Relaxed structures from a DFT study of the Os2Al3-type Ru2Al3(110) / 4 atomic planes of hcp Ru(0001) / Os2Al3-type Ru2Al3(110) junction

They can include metastable forms and reference structures, such as a clean host or a free molecule. Learned potentials proposed many of the starting structures, and made any amorphous part.

One of the parted halves (45 Al and 30 Ru atoms), relaxed in r2SCAN with the first 30 atoms held:
75
Lattice="9.7009 0 0 0.7047 9.6724 0 0 0 42" pbc="T T F"
Al 3.521 0.267 6.5
Ru 1.104 1.026 6.5
Al 8.202 1.612 6.5
Ru 5.598 2.198 6.5
Al 3.182 2.957 6.5
Al 0.522 3.491 6.5
Ru 7.806 4.25 6.5
Al 5.203 4.836 6.5
Ru 2.599 5.422 6.5
Al 9.884 6.182 6.5
Al 7.224 6.715 6.5
Ru 4.808 7.475 6.5
Al 2.204 8.06 6.5
Ru 9.302 8.646 6.5
Al 6.885 9.406 6.5
Al 0 0 8.673
Ru 7.098 0.586 8.673
Al 4.681 1.345 8.673
Al 2.021 1.879 8.673
Ru 9.306 2.638 8.673
Al 6.702 3.224 8.673
Ru 4.099 3.81 8.673
Al 1.682 4.569 8.673
Al 8.723 5.103 8.673
Ru 6.307 5.862 8.673
Al 3.703 6.448 8.673
Ru 1.1 7.034 8.673
Al 8.384 7.794 8.673
Al 5.725 8.327 8.673
Ru 3.308 9.087 8.673
Al 3.523 0.268 10.837
Ru 1.109 1.03 10.839
Ru 5.594 2.193 10.84
Al 3.179 2.955 10.836
Al 0.524 3.493 10.836
Ru 7.811 4.255 10.84
Ru 2.594 5.417 10.84
Al 9.881 6.179 10.837
Al 7.227 6.717 10.837
Ru 4.812 7.478 10.84
Ru 9.297 8.641 10.84
Al 6.883 9.403 10.836
Al 8.201 1.612 10.852
Al 5.203 4.836 10.852
Al 2.204 8.06 10.852
Al 0 -0.001 13.008
Ru 7.078 0.567 13.001
Al 4.675 1.339 13.023
Al 2.027 1.884 13.023
Ru 9.325 2.656 13
Al 6.702 3.223 13.01
Ru 4.079 3.791 13.001
Al 1.676 4.563 13.023
Al 8.729 5.108 13.023
Ru 6.326 5.88 13.001
Al 3.703 6.448 13.009
Ru 1.08 7.015 13.001
Al 8.379 7.787 13.023
Al 5.73 8.332 13.023
Ru 3.327 9.103 13
Ru 1.09 1.011 15.14
Al 8.2 1.613 15.082
Ru 5.611 2.21 15.142
Ru 7.793 4.237 15.141
Al 5.203 4.835 15.082
Ru 2.613 5.433 15.141
Ru 4.794 7.461 15.14
Al 2.205 8.058 15.082
Ru 9.317 8.66 15.14
Al 3.562 0.304 15.252
Al 3.141 2.919 15.251
Al 0.563 3.527 15.251
Al 9.843 6.143 15.252
Al 7.265 6.751 15.252
Al 6.845 9.367 15.252

One of the parted halves (45 Al and 90 Ru atoms), relaxed in r2SCAN with the first 30 atoms held:
135
Lattice="9.7009 0 0 0.7047 9.6724 0 0 0 42" pbc="T T F"
Al 4.12 0.189 32.642
Ru 1.704 0.948 32.642
Al 8.801 1.534 32.642
Ru 6.198 2.12 32.642
Al 3.781 2.879 32.642
Al 1.122 3.413 32.642
Ru 8.406 4.172 32.642
Al 5.803 4.758 32.642
Ru 3.199 5.344 32.642
Al 0.783 6.103 32.642
Al 7.824 6.637 32.642
Ru 5.407 7.396 32.642
Al 2.804 7.982 32.642
Ru 9.901 8.568 32.642
Al 7.485 9.327 32.642
Ru 7.697 0.508 34.815
Al 5.281 1.267 34.815
Al 2.621 1.801 34.815
Ru 0.205 2.56 34.815
Al 7.302 3.146 34.815
Ru 4.699 3.732 34.815
Al 2.282 4.491 34.815
Al 9.323 5.025 34.815
Ru 6.907 5.784 34.815
Al 4.303 6.37 34.815
Ru 1.7 6.956 34.815
Al 8.984 7.715 34.815
Al 6.325 8.249 34.815
Ru 3.908 9.008 34.815
Al 1.305 9.594 34.815
Ru 7.484 0.337 17.512
Ru 0.411 0.964 17.504
Ru 3.034 1.62 17.511
Ru 5.683 2.266 17.513
Ru 8.299 2.912 17.506
Ru 1.249 3.563 17.511
Ru 3.874 4.203 17.51
Ru 6.519 4.852 17.509
Ru 9.148 5.481 17.511
Ru 2.078 6.124 17.508
Ru 4.705 6.772 17.502
Ru 7.342 7.42 17.503
Ru 9.983 8.08 17.513
Ru 2.921 8.722 17.51
Ru 5.547 9.359 17.504
Ru 3.349 0.094 19.57
Ru 5.975 0.745 19.572
Ru 8.618 1.39 19.578
Ru 1.533 2.028 19.577
Ru 4.183 2.674 19.578
Ru 6.81 3.32 19.562
Ru 9.445 3.953 19.575
Ru 2.384 4.612 19.574
Ru 5.018 5.253 19.574
Ru 7.646 5.903 19.57
Ru 0.582 6.549 19.577
Ru 3.211 7.191 19.575
Ru 5.845 7.831 19.561
Ru 8.487 8.474 19.571
Ru 1.416 9.122 19.561
Ru 7.466 0.322 21.65
Ru 0.376 0.948 21.733
Ru 3.02 1.602 21.669
Ru 5.667 2.244 21.744
Ru 8.28 2.88 21.731
Ru 1.247 3.56 21.715
Ru 3.869 4.185 21.708
Ru 6.518 4.85 21.729
Ru 9.124 5.469 21.668
Ru 2.063 6.126 21.705
Ru 4.692 6.762 21.681
Ru 7.325 7.408 21.706
Ru 9.959 8.063 21.744
Ru 2.917 8.719 21.729
Ru 5.53 9.341 21.708
Ru 3.4 0.165 23.799
Ru 6.011 0.7 23.796
Ru 1.481 2.035 23.78
Ru 4.165 2.64 23.811
Ru 9.443 3.9 23.778
Ru 2.436 4.665 23.804
Ru 5.025 5.256 23.835
Ru 7.725 5.955 23.802
Ru 0.544 6.533 23.809
Ru 3.219 7.202 23.836
Ru 5.767 7.762 23.834
Ru 8.444 8.513 23.796
Ru 8.681 1.451 23.938
Ru 6.714 3.344 23.858
Ru 1.431 9.025 23.856
Al 2.662 1.773 26.014
Al 9.292 5.08 26.017
Ru 7.692 0.508 26.122
Al 5.261 1.365 26.057
Ru 0.194 2.561 26.144
Ru 4.718 3.808 26.104
Ru 6.781 5.75 26.095
Ru 1.765 6.977 26.101
Al 9.071 7.701 26.053
Al 6.441 8.364 26.129
Ru 3.859 8.896 26.094
Al 2.2 4.42 26.248
Al 4.298 6.376 26.171
Al 0.576 0.011 26.282
Al 7.381 3.123 26.276
Al 4.136 0.193 28.255
Ru 1.745 0.966 28.287
Al 8.797 1.535 28.333
Ru 6.175 2.113 28.289
Al 3.762 2.873 28.275
Ru 8.42 4.216 28.287
Ru 3.196 5.346 28.312
Al 0.77 6.091 28.276
Al 7.824 6.658 28.253
Ru 5.428 7.421 28.286
Ru 9.887 8.551 28.289
Al 7.48 9.329 28.344
Al 1.108 3.406 28.361
Al 5.801 4.756 28.356
Al 2.797 7.987 28.355
Ru 7.7 0.513 30.479
Al 5.276 1.262 30.476
Al 2.627 1.809 30.482
Ru 0.2 2.558 30.482
Al 7.297 3.155 30.467
Ru 4.693 3.727 30.473
Al 2.287 4.5 30.489
Al 9.329 5.032 30.482
Ru 6.916 5.795 30.469
Al 4.309 6.378 30.476
Ru 1.693 6.954 30.473
Al 8.975 7.713 30.476
Al 6.32 8.247 30.483
Ru 3.917 9.02 30.469
Al 1.311 9.592 30.467
